When rock-salt CaSe (Fm-3m) is calculated with GW (G0W0 from PBE), the theoretical band gap E<sub>g</sub> is 3.59 eV. As measured, it has a band gap of 3.85 eV (NaCl type, single crystal, 2 K, indirect, X conduction band to Γ valence band). We ran HSE06 on GaBAs2 (P-4m2) (-1.2% biaxial strain in the (001) plane) and found that its theoretical band gap E<sub>g</sub> is 1.03 eV.